First-principles data

[r2SCAN meta-GGA] amorphous InGaZnO4 of low density (5.24 g/cm³), Ga atom (bonded to 5 O; 2.58 Å from the defect) at interstitial H (charge +1; as a hydroxyl; nearest metals Ga at 2.5 Å, Ga at 2.6 Å, Zn at 2.6 Å, In at 2.7 Å and Ga at 2.9 Å) (remark: such values missed their lab check; a learned potential made the glass; the sign means little, as η is near 1): gallium-71 quadrupolar coupling C_Q = -10.8 MHz, quadrupole asymmetry parameter η = 0.93
[HSE06 on r2SCAN geometries] amorphous gallium zinc oxide with an atomic Ga:Zn ratio of 1:1, Ga atom (bonded to 4 O; 3.78 Å from the defect) at an O vacancy holding one H (charge -1; as H on metal; the missing O was bonded to 2 Ga and 2 Zn; nearest metals Ga at 1.5 Å, Ga at 1.6 Å, Zn at 1.9 Å, Zn at 2.4 Å and Zn at 2.9 Å) (remark: such values missed their lab check; a learned potential made the glass; metals trap two of the electrons, and in HSE06 such forms are almost never as stable as charge +1): gallium-71 quadrupolar coupling C_Q = -15.9 MHz
[HSE06 on r2SCAN geometries] amorphous multicomponent oxide with In, Ga and Zn cations in a mole ratio of 1:4:1, Ga atom (bonded to 5 O; 2.45 Å from the defect) at interstitial H (charge -1; as H on metal; nearest metals Ga at 1.6 Å, Ga at 2.5 Å, In at 2.7 Å, Ga at 2.9 Å and Ga at 3.4 Å) (remark: such values missed their lab check; a learned potential made the glass; usually not the lowest form at this charge): gallium-71 quadrupolar coupling C_Q = -20.0 MHz
[HSE06 on r2SCAN geometries] amorphous form of Ga2O3, Ga atom (with a share of the trapped electrons; neighbours O at 1.84, 1.90 and 1.96 Å; nearest metal Ga at 2.46 Å; 4.71 Å from the defect) at an O vacancy holding one H (charge -1; as H on metal; the missing O was bonded to 3 Ga; nearest metals Ga at 1.7 Å, Ga at 1.8 Å, Ga at 2.5 Å, Ga at 3.0 Å and Ga at 3.7 Å) (remark: such values missed their lab check; a learned potential made the glass; metals trap two of the electrons, and in HSE06 such forms are almost never as stable as charge +1): gallium-71 quadrupolar coupling C_Q = 28.9 MHz, quadrupole asymmetry parameter η = 0.63
[HSE06 on r2SCAN geometries] amorphous gallium zinc oxide with an atomic Ga:Zn ratio of 5:1, Ga atom (bonded to 4 O; 2.90 Å from the defect) at an O vacancy holding two H (charge 0; as two H on metals; the missing O was bonded to 2 Ga and 2 Zn; nearest metals Zn at 1.8 Å, Ga at 2.0 Å, Ga at 2.1 Å, Zn at 2.3 Å and Ga at 3.3 Å) (remark: such values missed their lab check; a learned potential made the glass): gallium-71 quadrupolar coupling C_Q = 12.0 MHz
[r2SCAN meta-GGA] amorphous multicomponent oxide with In, Ga and Zn cations in a mole ratio of 1:3:2, Ga atom (neighbours O at 1.83, 1.83, 1.92 and 2.02 Å; nearest metal Zn at 2.89 Å; 2.49 Å from the defect) at an O vacancy (charge +2; the missing O was bonded to 1 In and 3 Ga; nearest metals Ga at 2.2 Å, In at 2.3 Å, Ga at 2.5 Å, Ga at 2.6 Å and Ga at 3.0 Å) (remark: such values missed their lab check; a learned potential made the glass; the sign means little, as η is near 1): gallium-71 quadrupolar coupling C_Q = 31.2 MHz, quadrupole asymmetry parameter η = 0.94
[HSE06 on r2SCAN geometries] amorphous multicomponent oxide with In, Ga and Zn cations in a mole ratio of 5:1:3, Ga atom (bonded to 5 O at 1.88 to 2.01 Å), quenched sample no. 3, free of defects (remark: such values missed their lab check; a learned potential made the glass): gallium-71 quadrupolar coupling C_Q = -16.0 MHz
[r2SCAN meta-GGA] amorphous multicomponent oxide with In, Ga and Zn cations in a mole ratio of 2:3:1, Ga atom (bonded to 5 O; 2.73 Å from the defect) at an O vacancy (charge 0; the missing O was bonded to 1 In and 2 Ga; nearest metals Ga at 1.5 Å, Ga at 1.5 Å, In at 2.3 Å, Ga at 2.7 Å and Ga at 3.5 Å) (remark: such values missed their lab check; a learned potential made the glass): gallium-71 quadrupolar coupling C_Q = -9.9 MHz, quadrupole asymmetry parameter η = 0.75